Compound & Space group & Case & Method & Remark & Result \\
\hline
La2Mo2O7 & I41/amd & - & HSE06 & - & spin polarisation of the electronic states near the Fermi level 100 %; maximum local spin moment 1.359 μB \\
rhombohedral CdIn$_4$As$_4$Se (11$\bar{2}$0) surface & R3m & 6.5 Å thick film & LDA & - & IP 5.24 eV \\
CrTiHfN3 & P3m1 & (11-20) surface, 9.2 Å film & PBEsol & not the ground state & density of states N(E) averaged over approximately E$_F$ ± 0.2 eV 0.376 states/eV per atom; spin polarisation of the electronic states near the Fermi level 10.04 %; maximum local spin moment 1.924 μB \\
triclinic LiCl$_2$ (100) surface & P$\bar{1}$ & 17.5 Å thick film & HSE06 & - & calculated minimum vertical band gap 4.239 eV \\
rhombohedral Ca$_2$Rh$_3$Zn & R$\bar{3}$m & - & r²SCAN & - & length of lattice vector a 5.430 Å; lattice parameter c 12.42 Å \\
rhombohedral Na$_2$TlBiI$_6$ & R3 & neutral vacancy on the I sublattice (site 2 of 2), 30 atoms per supercell, pure elements as reference & HSE06 & - & formation enthalpy 1.76 eV \\
monoclinic Cu$_2$CdSnSTe$_3$ & Cm & Se-on-Te substitution (site 2 of 2), 1 out of 12 & r²SCAN & - & length of lattice vector a 8.559 Å; b-axis length 8.579 Å; lattice parameter c 7.306 Å; average bond length at the dopant site (4 nearest neighbors) 2.551 Å; change in average atomic volume -1.283 % \\
cubic Li$_2$O & Fm$\bar{3}$m & Hf-on-Li substitution, 1 out of 32 & r²SCAN & doubtful: it includes the strain energy of another functional's geometry & ΔE$_{sub}$ 6.77 eV \\